Computed values

| compound | symmetry | case | functional | remark | area fraction of {001} facets in the Wulff shape [%] |
|---|---|---|---|---|---|
| HLiPd | P4/mmm | face: (0 0 1) | r²SCAN+rVV10 | with most of the surface rearranged | 10 |
| BaGe₂Rh₂ | I4/mmm | - | DFT-r2SCAN | - | 19 |
| MgFe2Rh4Hg2H | I4/mmm | face: (0 0 1) | DFT-r2SCAN | - | 65 |